Calculated properties

| formula | symmetry | system | method | computed bandgap [eV] |
|---|---|---|---|---|
| AlBN2 | Pmm2 | under 1 GPa | rev-vdW-DF2 | 2.43 |
| ordered Si0.25Ge0.75O2 | Immm | -1% (001) biaxial strain | GLLB-SC | 4.17 |